Calculated properties

Task: estimate the HSE06+SOC result for the In$_{0.75}$Al$_{0.25}$P$_{0.9375}$Sb$_{0.0625}$/Cd$_{0.375}$Mg$_{0.625}$S$_{0.875}$Te$_{0.125}$ heterojunction on InP$_{0.9375}$Sb$_{0.0625}$(110) (remark: this method failed a lab check: barrier for electrons).
Answer: conduction-band offset (Cd$_{0.375}$Mg$_{0.625}$S$_{0.875}$Te$_{0.125}$ minus In$_{0.75}$Al$_{0.25}$P$_{0.9375}$Sb$_{0.0625}$) 0.142 eV

Q: What does HSE06+SOC give for the In$_x$Al$_{1-x}$P (x = 0.5)/In$_x$Ga$_{1-x}$P (x = 0.5) heterojunction on GaAs(001)?
A: The conduction-band offset (In$_{0.5}$Ga$_{0.5}$P minus In$_{0.5}$Al$_{0.5}$P) is 0.0129 eV, the valence-band offset (In$_{0.5}$Al$_{0.5}$P minus In$_{0.5}$Ga$_{0.5}$P) is -0.272 eV, the calculated band gap E$_g$ of In$_{0.5}$Al$_{0.5}$P is 2.20 eV and the calculated band gap E$_g$ of In$_{0.5}$Ga$_{0.5}$P is 1.94 eV.

Task: estimate the HSE06+SOC result for In0.1875Al0.25Ga0.5625N/Al0.5625Ga0.4375N on GaN(0001).
Answer: conduction-band offset (Al$_{0.5625}$Ga$_{0.4375}$N minus In$_{0.1875}$Al$_{0.25}$Ga$_{0.5625}$N) 0.882 eV, calculated band gap E$_g$ of In$_{0.1875}$Al$_{0.25}$Ga$_{0.5625}$N 3.03 eV and calculated band gap E$_g$ of Al$_{0.5625}$Ga$_{0.4375}$N 4.22 eV

Q: What does HSE06+SOC give for the zinc telluride/cadmium sulfide heterojunction on InP(001)?
A: The conduction-band offset (CdS minus ZnTe) is -1.46 eV, the valence-band offset (ZnTe minus CdS) is 1.54 eV, the calculated band gap E$_g$ of ZnTe is 2.02 eV and the calculated band gap E$_g$ of CdS is 2.09 eV.

Q: What does HSE06+SOC give for Zn0.25Cd0.75Se/Cd0.6875Mg0.3125S0.5Se0.5 on InP(001)?
A: The conduction-band offset (Cd$_{0.6875}$Mg$_{0.3125}$S$_{0.5}$Se$_{0.5}$ minus Zn$_{0.25}$Cd$_{0.75}$Se) is 0.265 eV, the valence-band offset (Zn$_{0.25}$Cd$_{0.75}$Se minus Cd$_{0.6875}$Mg$_{0.3125}$S$_{0.5}$Se$_{0.5}$) is 0.488 eV, the calculated band gap E$_g$ of Zn$_{0.25}$Cd$_{0.75}$Se is 1.51 eV and the calculated band gap E$_g$ of Cd$_{0.6875}$Mg$_{0.3125}$S$_{0.5}$Se$_{0.5}$ is 2.26 eV.

Q: What does HSE06+SOC give for the In$_x$Ga$_{1-x}$As (x = 0.3125)/AlAs$_{1-x}$Sb$_x$ (x = 0.25) heterojunction on GaAs(001)?
A: The conduction-band offset (AlAs$_{0.75}$Sb$_{0.25}$ minus In$_{0.3125}$Ga$_{0.6875}$As) is 0.337 eV, the valence-band offset (In$_{0.3125}$Ga$_{0.6875}$As minus AlAs$_{0.75}$Sb$_{0.25}$) is 0.191 eV, the calculated band gap E$_g$ of In$_{0.3125}$Ga$_{0.6875}$As is 0.878 eV and the calculated band gap E$_g$ of AlAs$_{0.75}$Sb$_{0.25}$ is 1.41 eV.

Q: What does HSE06+SOC give for the In$_{0.0625}$Al$_{0.625}$Ga$_{0.3125}$As/Al$_x$Ga$_{1-x}$As (x = 0.5625) heterojunction on GaAs(001)?
A: The conduction-band offset (Al$_{0.5625}$Ga$_{0.4375}$As minus In$_{0.0625}$Al$_{0.625}$Ga$_{0.3125}$As) is 0.0553 eV, the valence-band offset (In$_{0.0625}$Al$_{0.625}$Ga$_{0.3125}$As minus Al$_{0.5625}$Ga$_{0.4375}$As) is -0.00185 eV, the calculated band gap E$_g$ of In$_{0.0625}$Al$_{0.625}$Ga$_{0.3125}$As is 1.90 eV and the calculated band gap E$_g$ of Al$_{0.5625}$Ga$_{0.4375}$As is 1.96 eV.

Task: estimate the HSE06+SOC result for In0.125Al0.8125Ga0.0625As/Al0.5625Ga0.4375As on GaP0.875Sb0.125(110).
Answer: conduction-band offset (Al$_{0.5625}$Ga$_{0.4375}$As minus In$_{0.125}$Al$_{0.8125}$Ga$_{0.0625}$As) 0.244 eV, valence-band offset (In$_{0.125}$Al$_{0.8125}$Ga$_{0.0625}$As minus Al$_{0.5625}$Ga$_{0.4375}$As) -0.0541 eV, calculated band gap E$_g$ of In$_{0.125}$Al$_{0.8125}$Ga$_{0.0625}$As 1.37 eV and calculated band gap E$_g$ of Al$_{0.5625}$Ga$_{0.4375}$As 1.56 eV

Q: What does HSE06+SOC give for the Hg$_x$Zn$_{1-x}$S (x = 0.625)/Cd$_x$Mg$_{1-x}$S (x = 0.25) heterojunction on GaAs(001)?
A: The conduction-band offset (Cd$_{0.25}$Mg$_{0.75}$S minus Hg$_{0.625}$Zn$_{0.375}$S) is 1.50 eV, the valence-band offset (Hg$_{0.625}$Zn$_{0.375}$S minus Cd$_{0.25}$Mg$_{0.75}$S) is 0.986 eV, the calculated band gap E$_g$ of Hg$_{0.625}$Zn$_{0.375}$S is 1.21 eV and the calculated band gap E$_g$ of Cd$_{0.25}$Mg$_{0.75}$S is 3.71 eV.

Q: What does a dielectric-dependent hybrid+SOC give for the sodium tantalate/LaAl$_x$Y$_{1-x}$O$_3$ (x = 0.5) heterojunction on SrTiO$_3$(001) (remark: this method failed a lab check: barrier for electrons)?
A: The conduction-band offset (LaAl$_{0.5}$Y$_{0.5}$O$_3$ minus NaTaO$_3$) is 2.43 eV.

Q: What does a dielectric-dependent hybrid+SOC give for β-Al1.5In0.25Ga0.25O3/β-AlGaO3 on β-Ga2O3(010)?
A: The conduction-band offset (β-AlGaO$_3$ minus β-Al$_{1.5}$In$_{0.25}$Ga$_{0.25}$O$_3$) is 0.137 eV, the calculated band gap E$_g$ of β-Al$_{1.5}$In$_{0.25}$Ga$_{0.25}$O$_3$ is 6.18 eV and the calculated band gap E$_g$ of β-AlGaO$_3$ is 6.12 eV.

Task: estimate the HSE06+SOC result for the Al$_{0.875}$Ga$_{0.125}$P$_{0.75}$Sb$_{0.25}$/Al$_x$Ga$_{1-x}$As (x = 0.9375) heterojunction on AlAs$_{0.625}$P$_{0.375}$(110).
Answer: conduction-band offset (Al$_{0.9375}$Ga$_{0.0625}$As minus Al$_{0.875}$Ga$_{0.125}$P$_{0.75}$Sb$_{0.25}$) 0.166 eV, valence-band offset (Al$_{0.875}$Ga$_{0.125}$P$_{0.75}$Sb$_{0.25}$ minus Al$_{0.9375}$Ga$_{0.0625}$As) 0.208 eV, calculated band gap E$_g$ of Al$_{0.875}$Ga$_{0.125}$P$_{0.75}$Sb$_{0.25}$ 1.45 eV and calculated band gap E$_g$ of Al$_{0.9375}$Ga$_{0.0625}$As 1.83 eV